First-principles data

According to r2SCAN+rVV10, calcium arsenide (Ca2As) (Fm-3m) has an absorption of a small sphere in water (400 to 700 nm) of 9.7 μm²/μm³ and an absorption of a small sphere in water (700 to 1350 nm) of 16 μm²/μm³.
At the r2SCAN level, Y5Cu3 intermetallic (P4/mmm) shows an absorption of a small sphere in water (400 to 700 nm) of 30 μm²/μm³ and an absorption of a small sphere in water (700 to 1350 nm) of 6.3 μm²/μm³.
According to r2SCAN, Y5CuGa4 (P4/mmm) has an absorption of a small sphere in water (400 to 700 nm) of 14 μm²/μm³ and an absorption of a small sphere in water (700 to 1350 nm) of 3.7 μm²/μm³.
According to r2SCAN, TaW5Mo6 intermetallic (Immm) has an absorption of a small sphere in water (400 to 700 nm) of 10 μm²/μm³ and an absorption of a small sphere in water (700 to 1350 nm) of 4.2 μm²/μm³.
According to r2SCAN, yttrium titanium phosphide (YTiP) (P4/nmm) has an absorption of a small sphere in water (400 to 700 nm) of 17 μm²/μm³ and an absorption of a small sphere in water (700 to 1350 nm) of 7.0 μm²/μm³.
According to r2SCAN, MgAuZn3 intermetallic (P2_1/m) has an absorption of a small sphere in water (400 to 700 nm) of 11 μm²/μm³ and an absorption of a small sphere in water (700 to 1350 nm) of 2.5 μm²/μm³.
According to r2SCAN, calcium zirconium platinum arsenide (CaZrPt2As2) (P6_3/mmc) has an absorption of a small sphere in water (400 to 700 nm) of 11 μm²/μm³ and an absorption of a small sphere in water (700 to 1350 nm) of 9.7 μm²/μm³.
According to r2SCAN, Y2Pd3PtAl4 intermetallic (P-4m2) has an absorption of a small sphere in water (400 to 700 nm) of 34 μm²/μm³ and an absorption of a small sphere in water (700 to 1350 nm) of 4.6 μm²/μm³.
At the r2SCAN level, Mg2Pd3Zn4 intermetallic (C2/m) shows an absorption of a small sphere in water (400 to 700 nm) of 22 μm²/μm³ and an absorption of a small sphere in water (700 to 1350 nm) of 3.9 μm²/μm³.
At the r2SCAN level, Pd8Zn2In intermetallic (C2/m) shows an absorption of a small sphere in water (400 to 700 nm) of 19 μm²/μm³ and an absorption of a small sphere in water (700 to 1350 nm) of 4.4 μm²/μm³.
According to r2SCAN, CaLa2N2 (Immm) has an absorption of a small sphere in water (400 to 700 nm) of 12 μm²/μm³ and an absorption of a small sphere in water (700 to 1350 nm) of 15 μm²/μm³.
At the r2SCAN level, Pd2PtIn (Pmmn) shows an absorption of a small sphere in water (400 to 700 nm) of 20 μm²/μm³ and an absorption of a small sphere in water (700 to 1350 nm) of 4.7 μm²/μm³.
According to r2SCAN, Zr5Ni2Rh intermetallic (I4/mcm) has an absorption of a small sphere in water (400 to 700 nm) of 14 μm²/μm³ and an absorption of a small sphere in water (700 to 1350 nm) of 4.1 μm²/μm³.
At the r2SCAN level, calcium copper gold germanide (Ca2Cu3AuGe4) (P-4m2) shows an absorption of a small sphere in water (400 to 700 nm) of 26 μm²/μm³ and an absorption of a small sphere in water (700 to 1350 nm) of 4.4 μm²/μm³.
According to r2SCAN, Sr2Ag intermetallic (I4/mcm) has an absorption of a small sphere in water (400 to 700 nm) of 57 μm²/μm³ and an absorption of a small sphere in water (700 to 1350 nm) of 6.1 μm²/μm³.
At the r2SCAN level, Rh2In2Sn intermetallic (P4/mbm) shows an absorption of a small sphere in water (400 to 700 nm) of 19 μm²/μm³ and an absorption of a small sphere in water (700 to 1350 nm) of 6.0 μm²/μm³.
According to r2SCAN, PdPt6Cu intermetallic (P4/mmm) has an absorption of a small sphere in water (400 to 700 nm) of 12 μm²/μm³ and an absorption of a small sphere in water (700 to 1350 nm) of 2.1 μm²/μm³.
At the r2SCAN level, Bi1 C1 Zr3 (Cmcm) shows an absorption of a small sphere in water (400 to 700 nm) of 15 μm²/μm³ and an absorption of a small sphere in water (700 to 1350 nm) of 5.9 μm²/μm³.
At the r2SCAN level, TiRuSb (Pnma) shows an absorption of a small sphere in water (400 to 700 nm) of 11 μm²/μm³ and an absorption of a small sphere in water (700 to 1350 nm) of 3.7 μm²/μm³.
At the r2SCAN+rVV10 level, lanthanum palladium selenide (La6PdSe5) (C2/m) shows an absorption of a small sphere in water (400 to 700 nm) of 24 μm²/μm³ and an absorption of a small sphere in water (700 to 1350 nm) of 13 μm²/μm³.
At the r2SCAN level, LaAgAl intermetallic (C2/m) shows an absorption of a small sphere in water (400 to 700 nm) of 22 μm²/μm³ and an absorption of a small sphere in water (700 to 1350 nm) of 5.9 μm²/μm³.
According to r2SCAN, SrAg4Au2 intermetallic (Cmmm) has an absorption of a small sphere in water (400 to 700 nm) of 40 μm²/μm³ and an absorption of a small sphere in water (700 to 1350 nm) of 5.2 μm²/μm³.
According to r2SCAN, ytterbium copper silicide (YbCu2Si2) (I4/mmm) has an absorption of a small sphere in water (400 to 700 nm) of 19 μm²/μm³ and an absorption of a small sphere in water (700 to 1350 nm) of 7.9 μm²/μm³.
According to r2SCAN, ScZrNiRu intermetallic (F-43m) has an absorption of a small sphere in water (400 to 700 nm) of 14 μm²/μm³ and an absorption of a small sphere in water (700 to 1350 nm) of 6.6 μm²/μm³.
According to r2SCAN, Mg3Ag2Al (Fd-3m) has an absorption of a small sphere in water (400 to 700 nm) of 9.8 μm²/μm³ and an absorption of a small sphere in water (700 to 1350 nm) of 2.3 μm²/μm³.
According to r2SCAN+rVV10, Sr4ZnGa intermetallic (P4/mmm) has an absorption of a small sphere in water (400 to 700 nm) of 49 μm²/μm³ and an absorption of a small sphere in water (700 to 1350 nm) of 6.9 μm²/μm³.
According to r2SCAN, IrPt4Zn5 intermetallic (P4/mmm) has an absorption of a small sphere in water (400 to 700 nm) of 20 μm²/μm³ and an absorption of a small sphere in water (700 to 1350 nm) of 5.2 μm²/μm³.
At the r2SCAN level, yttrium osmium boride (YOsB2) (Pnma) shows an absorption of a small sphere in water (400 to 700 nm) of 13 μm²/μm³ and an absorption of a small sphere in water (700 to 1350 nm) of 4.6 μm²/μm³.
At the r2SCAN level, ScRuGa intermetallic (P-62m) shows an absorption of a small sphere in water (400 to 700 nm) of 11 μm²/μm³ and an absorption of a small sphere in water (700 to 1350 nm) of 4.2 μm²/μm³.
According to r2SCAN, YNiPt (Imma) has an absorption of a small sphere in water (400 to 700 nm) of 14 μm²/μm³ and an absorption of a small sphere in water (700 to 1350 nm) of 4.6 μm²/μm³.
According to r2SCAN, N1 P2 V5 (Pbam) has an absorption of a small sphere in water (400 to 700 nm) of 12 μm²/μm³ and an absorption of a small sphere in water (700 to 1350 nm) of 3.5 μm²/μm³.
At the r2SCAN level, La3Pd4Zn4 intermetallic (Immm) shows an absorption of a small sphere in water (400 to 700 nm) of 21 μm²/μm³ and an absorption of a small sphere in water (700 to 1350 nm) of 5.1 μm²/μm³.